We ran HSE06+SOC on conduction electrons in BaCaGaF7 (barium calcium gallium fluoride) (space group P2/c) and found that its Seebeck coefficient at 300 K (doping 1e+18 per cm³) is -416 μV/K, its Seebeck coefficient at 300 K (doping 1e+19 per cm³) is -225 μV/K and its Seebeck coefficient at 300 K (doping 1e+20 per cm³) is -75 μV/K.

When conduction electrons in AuCu2SbS4 (space group I-42m) is calculated with HSE06+SOC, the Seebeck coefficient at 300 K (doping 1e+18 per cm³) is -194 μV/K, the Seebeck coefficient at 300 K (doping 1e+19 per cm³) is -72 μV/K and the Seebeck coefficient at 300 K (doping 1e+20 per cm³) is -66 μV/K.

When electrons in hexagonal GeSb4Te7 (space group P-3m1) is calculated with r²SCAN+SOC (remark: The undoped crystal's own electrons and holes change the coefficient by 10 μV/K or more up to 10¹⁸ per cm³ at 300 K, up to 10¹⁹ at 600 K and up to 10²⁰ at 900 K, and the second set's often at heavier doping and lower temperature too. Those values, of which some even have their sign reversed, hang on the gap, and on giving electrons and holes the same relaxation time. r2SCAN usually makes a gap too narrow. HSE06 gives these bands a gap of 0.10 eV), the Seebeck coefficient at 300 K (doping 1e+21 per cm³) is -45 μV/K.

We ran HSE06+SOC on conduction electrons in Sn5Se7 (tin selenide) (space group C2/m) and found that its Seebeck coefficient at 300 K (doping 1e+18 per cm³) is -6 μV/K and its Seebeck coefficient at 300 K (doping 1e+19 per cm³) is -7 μV/K.

When p-type carriers in MgV2O6 (magnesium vanadium oxide) (space group C2/c) is calculated with HSE06+SOC, the Seebeck coefficient at 300 K (doping 1e+18 per cm³) is 675 μV/K, the Seebeck coefficient at 300 K (doping 1e+19 per cm³) is 477 μV/K, the Seebeck coefficient at 300 K (doping 1e+20 per cm³) is 282 μV/K and the Seebeck coefficient at 300 K (doping 1e+21 per cm³) is 114 μV/K.

When p-type carriers in full-Heusler AlNbFe2 is calculated with HSE06+SOC, the Seebeck coefficient at 300 K (doping 1e+18 per cm³) is 430 μV/K, the Seebeck coefficient at 300 K (doping 1e+19 per cm³) is 240 μV/K, the Seebeck coefficient at 300 K (doping 1e+20 per cm³) is 100 μV/K and the Seebeck coefficient at 300 K (doping 1e+21 per cm³) is 40 μV/K.

We ran HSE06+SOC on conduction electrons in Au3NbTe4 (gold niobium telluride) (space group P-43m) and found that its Seebeck coefficient at 300 K (doping 1e+18 per cm³) is -732 μV/K, its Seebeck coefficient at 300 K (doping 1e+19 per cm³) is -534 μV/K, its Seebeck coefficient at 300 K (doping 1e+20 per cm³) is -338 μV/K and its Seebeck coefficient at 300 K (doping 1e+21 per cm³) is -156 μV/K.

We ran HSE06+SOC on holes in InS (space group P-6m2) and found that its Seebeck coefficient at 300 K (doping 1e+21 per cm³) is 29 μV/K.

We ran HSE06+SOC on conduction electrons in Ba2CaPd3O6 (barium calcium palladium oxide) (space group Fmmm) and found that its Seebeck coefficient at 300 K (doping 1e+18 per cm³) is -734 μV/K, its Seebeck coefficient at 300 K (doping 1e+19 per cm³) is -536 μV/K, its Seebeck coefficient at 300 K (doping 1e+20 per cm³) is -339 μV/K and its Seebeck coefficient at 300 K (doping 1e+21 per cm³) is -150 μV/K.

We ran r²SCAN+SOC on conduction electrons in LaSnF7 (lanthanum tin fluoride) (space group P2_1/c) and found that its Seebeck coefficient at 300 K (doping 1e+21 per cm³) is -8 μV/K.

When holes in SrP8N14 (space group Cmcm) is calculated with r²SCAN+SOC, the Seebeck coefficient at 300 K (doping 1e+18 per cm³) is 621 μV/K, the Seebeck coefficient at 300 K (doping 1e+19 per cm³) is 423 μV/K, the Seebeck coefficient at 300 K (doping 1e+20 per cm³) is 233 μV/K and the Seebeck coefficient at 300 K (doping 1e+21 per cm³) is 73 μV/K.

We ran HSE06+SOC on p-type carriers in antiperovskite PbSc3B and found that its Seebeck coefficient at 300 K (doping 1e+18 per cm³) is 15 μV/K, its Seebeck coefficient at 300 K (doping 1e+19 per cm³) is 16 μV/K, its Seebeck coefficient at 300 K (doping 1e+20 per cm³) is 24 μV/K and its Seebeck coefficient at 300 K (doping 1e+21 per cm³) is 41 μV/K.

We ran HSE06+SOC on p-type carriers in Bi2Ge3S6 (space group C2/m) and found that its Seebeck coefficient at 300 K (doping 1e+21 per cm³) is 23 μV/K.

We ran HSE06+SOC on p-type carriers in ZnZrO3 (zinc zirconium oxide) (space group R-3c) and found that its Seebeck coefficient at 300 K (doping 1e+18 per cm³) is 673 μV/K, its Seebeck coefficient at 300 K (doping 1e+19 per cm³) is 474 μV/K, its Seebeck coefficient at 300 K (doping 1e+20 per cm³) is 280 μV/K and its Seebeck coefficient at 300 K (doping 1e+21 per cm³) is 122 μV/K.

When p-type carriers in 27R-SiC is calculated with r²SCAN+SOC, the Seebeck coefficient at 300 K (doping 1e+18 per cm³) is 599 μV/K, the Seebeck coefficient at 300 K (doping 1e+19 per cm³) is 401 μV/K, the Seebeck coefficient at 300 K (doping 1e+20 per cm³) is 212 μV/K and the Seebeck coefficient at 300 K (doping 1e+21 per cm³) is 67 μV/K.

When p-type carriers in ZrSiTe (space group P4/nmm) is calculated with r²SCAN+SOC (remark: The undoped crystal's own electrons and holes change the coefficient by 10 μV/K or more up to 10²¹ per cm³ at 300 K, up to 10²¹ at 600 K and up to 10²¹ at 900 K, and the second set's often at heavier doping and lower temperature too. Those values, of which some even have their sign reversed, hang on the overlap, and on giving electrons and holes the same relaxation time. r2SCAN can close a real gap. HSE06 gives these bands no gap), the Seebeck coefficient at 300 K (doping 1e+18 per cm³) is -4 μV/K and the Seebeck coefficient at 300 K (doping 1e+19 per cm³) is -4 μV/K.